## clean Si(001)-(2×1) with a subsurface C atom under the reaction site, reaction SiH2Cl2(g) → SiHCl2* + H* (dissociative adsorption) at the two atoms of one dimer (bare Si and bare Si), in-plane supercell area 2.36 nm²
r2SCAN+rVV10 results
remark: not checked against measurements
precursor-state adsorption energy before reaction (negative = bound): -0.49 eV
E_rxn (product vs. separated reactants): -2.47 eV

## tetragonal (P42/nmc) HfO2 doped with 6.25 at.% Si (cation basis), Hf30Si2O64 SQS supercell, one configuration, matched to the polar phase's (111) plane at +3% biaxial strain, own lowest-energy orientation
r2SCAN+rVV10 results
remark: the tetragonal cell is distorted, and is tetragonal only on average
ECN of Si: 4.0
mean interatomic distance from Si to its bonded neighbors: 1.664 Å
ECN of Hf: 6.4
mean interatomic distance from Hf to its bonded neighbors: 2.125 Å
ECN of O: 3.0
mean interatomic distance from O to its bonded neighbors: 2.067 Å

## bare Ru(0001), I atom (bonded to 3 Ru of the surface; one of 4 alike) of reacted SiI4 (split into Si (on Ru) and 4 × I (on Ru)), coverage 0.99 per nm²
PBEsol ΔSCF on r2SCAN+rVV10 geometries results
remark: not checked against measurements; other products may be lower
I 3d5/2 BE shift (after adding the work function of the surface without adsorbates, reference: I attached to Si in SiI4 vapor): -1.38 eV

## bare, unpassivated (001) surface of the C54 polymorph of TiSi2, C atom (bonded to 2 H, C and Ga, and to Ti of the surface) of intact adsorbed GaEt3, adsorbed at a surface density of 0.64 × 10¹⁴ per cm²
r2SCAN on r2SCAN+rVV10 geometries results
remark: the thin slab distorts; the surface is metastable, as it has a lower form; at best metastable, as a reacted form is lower
atoms-in-molecules (AIM) charge on C in the ground state: -0.45 e
QTAIM charge of C in the presence of the core hole, including the hole's charge: -1.19 e
adsorbate's uptake of Bader electrons in response to core ionisation (overstates the charge transfer): 0.54

## CH3C(CH2)CH3 adsorbed on the Mo/N-terminated (001) surface of β-Mo2N
r2SCAN+rVV10//rev-vdW-DF2 results
remark: the same calculation in rev-vdW-DF2 missed its lab check
adsorbate binding energy (negative = attractive): -1.68 eV
E_form using CH4 gas and H2 gas as references: 2.02 eV

## Ge(100)-(2×1) surface made up of H–Ge–Ge–OH dimers with all OH groups on one side of the row, band of the Hf-O stretch of O bonded to Ge and Hf (mixed with the Ge-O stretch of O bonded to Ge and Hf; one mode per cell) at the reacting site after the step O-H* + HfCl4 → O-HfCl3* + HCl, 1.3 nm² per periodic cell
rev-vdW-DF2 results
remark: not checked against measurements; the product may have lower forms
out-of-plane IR intensity per cell: 130 km/mol

## asymmetrical (-1 1 0)/(0 0 -1) tilt grain boundary formed by a 90.0° relative rotation around [110] in the CsCl-type phase of NiAl
r²SCAN results
remark: not checked against measurements
specific grain boundary energy: 1.27 J/m²

## the reaction CH3OH* → CH3O* + H* on Rh(111) precovered with 9.9 CO per nm², 1.01 nm² cell
RPBE//rev-vdW-DF2 results
remark: the barrier may be too high, as the path starts above the reactants' lowest state; the reactant is unbound in this method, so this means little
activation energy from the adsorbed reactant: 1.48 eV

## amorphous indium-gallium oxide (1:2 In:Ga), O atom (bonded to 1 In and 2 Ga; 3.96 Å from the defect) at interstitial H (charge -1; as a hydroxyl; nearest metals Ga at 2.3 Å, Ga at 2.5 Å, In at 2.7 Å, Ga at 2.9 Å and In at 3.1 Å)
r²SCAN results
remark: such values missed their lab check; a learned potential made the glass; metals trap two of the electrons, and in HSE06 such forms are almost never as stable as charge +1
¹⁷O QCC (C_Q): 5.58 MHz
electric-field-gradient (EFG) asymmetry η: 0.59

## amorphous multicomponent oxide with In, Ga and Zn cations in a mole ratio of 1:2:1, O atom (neighbours Ga at 1.88 Å (which has 4 O), Ga at 1.94 Å (4 O), In at 2.16 Å (5 O), Zn at 2.29 Å (4 O); 2.33 Å from the defect) at an O vacancy (charge +2; the missing O was bonded to 2 Ga and 1 Zn; nearest metals Zn at 2.2 Å, Ga at 2.3 Å, Ga at 2.3 Å, Ga at 3.0 Å and Ga at 3.2 Å)
LAK with a full core hole on r2SCAN geometries results
remark: such values missed their lab check; a learned potential made the glass
O K-edge XANES onset shift (same atom, with defect minus without): -0.09 eV
E_centroid(with defect) − E_centroid(without defect) for the same atom's O K-edge absorption: -0.45 eV

## reaction TaBr5(g) + 7/3 [AlI3]2(g) + 7 H2(g) → Al3Ta(s) + 5/3 AlBr3(g) + 14 HI(g)
rev-vdW-DF2 results
remark: this method missed its lab check, putting depositions too far uphill
reaction energy without zero-point or thermal corrections: 12.69 eV
Gibbs free energy change at 200 °C for gaseous reactants and products each at 1 bar: 8.36 eV
Gibbs free energy change at 300 °C for gaseous reactants and products each at 1 bar: 7.57 eV
Gibbs free energy change at 400 °C for gaseous reactants and products each at 1 bar: 6.79 eV

## TiN(111) with a complete NH monolayer at the would-be N positions, Cl atom (in Cl3Hf; bonded to Hf; accepting an H bond from N; one of 3 alike) of the adsorbed product of the step N-H* + HfCl4 → N-HfCl3* + HCl, adsorbed at a surface density of 1.08 × 10¹⁴ per cm²
PBEsol ΔSCF on r2SCAN+rVV10 geometries results
remark: its lab check passed, but had no case like this; an idealized termination; the product may have lower forms
Cl 2p3/2 XPS peak position on a Fermi-referenced binding-energy scale calibrated with one measured line: 198.55 eV

## gaseous Ta(GeH3)Cl4⁻, doublet, anion of: tetrachloro(germyl)tantalum
ωB97X-D3(BJ) results
θ_max(Cl–Ta–Ge): 111 °

## Y-doped wurtzite AlN with Y on 8.33% of cation sites, fully relaxed, one Al44Y4N48 SQS, lowest unconstrained polarization switching pathway found for 48 f.u.
LDA results
remark: not checked against measurements
ferroelectric switching energy barrier: 76.5 meV per formula unit

## Rb–In pair (neutral atoms, isolated), spin-polarized (unrestricted), lowest state found
scalar-relativistic r2SCAN results
number of spin-up minus spin-down electrons with the atoms 1.3 Å apart: 2
number of spin-up minus spin-down electrons with the atoms 1.4 Å apart: 2
number of spin-up minus spin-down electrons with the atoms 1.5 Å apart: 2
number of spin-up minus spin-down electrons with the atoms 1.6 Å apart: 2
number of spin-up minus spin-down electrons with the atoms 1.8 Å apart: 2
number of spin-up minus spin-down electrons with the atoms 2 Å apart: 2

## gas-phase ligand exchange Rh(C2H4)2Cp + AlH3 → RhH(C2H4)2 + AlH2Cp
PW6B95-D3(BJ)//ωB97X-D3(BJ) results
remark: not checked against measurements
enthalpy change of the reaction at 298 K: 73.2 kJ/mol

## the gas-phase dissociative electron attachment e⁻ + Pt(PF3)4 → Pt(PF3)3 + PF3⁻
PBE0-D3(BJ)//ωB97X-D3(BJ) results
remark: not checked against measurements
minimum energy thermochemically required for the reaction at 0 K: 1.57 eV

## ordered Hf0.5Zr0.5O2 (space group Pc), C-on-O substitution (C_O), polar orthorhombic phase, Hf and Zr in alternate (001) planes, charge +1, spin 1/2, on the O site with 2 Hf and 2 Zr at a mean 2.19 Å, about C1 symmetry, nucleus: Hf with 6 O at 2.06 to 2.25 Å and 1 C at 2.36 Å, 2.36 Å from the atom with the most spin
r2SCAN on HSE06 geometries results
remark: this charge is never the stable one
net unpaired spin inside the atomic Voronoi polyhedron: 0.052 electrons

## amorphous multicomponent oxide with In, Ga and Zn cations in a mole ratio of 3:1:2, Ga atom (bonded to 4 O; 3.30 Å from the defect) at an O vacancy (charge +2; the missing O was bonded to 2 In and 2 Zn; nearest metals Zn at 2.1 Å, In at 2.4 Å, In at 2.5 Å, Zn at 2.5 Å and In at 3.2 Å)
HSE06 on r2SCAN geometries results
remark: such values missed their lab check; a learned potential made the glass; the sign means little, as η is near 1
⁷¹Ga NMR quadrupolar coupling parameter C_Q: -14.1 MHz

## L12 ScRh3, r2SCAN-relaxed structure
r²SCAN results
G/A (ballistic) across (001): 1.03 ×10¹⁵ S/m²
G/A (ballistic) across (110): 0.988 ×10¹⁵ S/m²
G/A (ballistic) across (111): 0.990 ×10¹⁵ S/m²

## hydroxylated α-Al2O3(0001) termination with 15.3 μ-OH/nm², Cl atom (bonded to Zn; accepting an H bond from O; one of 2 alike) of intact adsorbed ZnCl2, adsorbed at a surface density of 0.73 × 10¹⁴ per cm²
HSE06 ΔSCF on r2SCAN+rVV10 geometries results
remark: its lab check passed, but had no case like this
chlorine 2p3/2 ionisation energy referred to the adsorbate-free surface's vacuum level after calibration against a single measured line: 202.42 eV

## bare CoSi2(111), ending in a Si-Co-Si trilayer, surface Co atom (bonded to 7 Si, and to C of the adsorbate; 0.5 Å below the adsorbate-free surface's top heavy atom) beside reacted HCOOH (split into OH (on Si) and CHO (on Co and Si)), coverage 0.91 per nm²
r2SCAN on r2SCAN+rVV10 geometries results
remark: other products may be lower
atoms-in-molecules (AIM) charge on Co in the ground state: -0.87 e
QTAIM charge of Co in the presence of the core hole, including the hole's charge: -0.66 e

## Ir6 cluster on Cu(111), lowest-energy geometry found, no chemical reaction with the support
RPBE results
remark: the same calculation in r2SCAN+rVV10 missed its lab check; a larger cell may hold a lower, longer shape
−E_form per atom of the adsorbed cluster, relative to isolated adatoms (positive = stable): 1.55 eV
dissociation energy for loss of one atom as an isolated adatom: 2.56 eV
formation energy per metal atom (reference: bulk metal): 1.39 eV
binding energy per atom relative to free atoms (positive = bound): 5.14 eV
fragmentation energy into adsorbed clusters of 4 and 2 atoms: 2.79 eV
fragmentation energy into adsorbed clusters of 3 and 3 atoms: 3.23 eV

## 180° domain wall on the (010) plane of Pca2_1 ZrO2, tetragonal pattern retained, polar layers in registry, ε_a = +1.5% and ε_b = 0% normal to the polar axis
r²SCAN results
remark: not checked against measurements
E_DW: 270.3 mJ/m²
domain-wall migration barrier for a one-step shift of the whole wall, with O staying in its cation tetrahedron: 21.0 mJ/m²
ΔP across the wall (O staying in its cation tetrahedron): 95.9 μC cm⁻²